Calculated properties

| Formula | Space group | Functional | Surface energy σ [J/m^2] |
|---|---|---|---|
| (110)-oriented TlInSe$_2$ surface | I4/mcm | r2SCAN+rVV10 | 0.31 |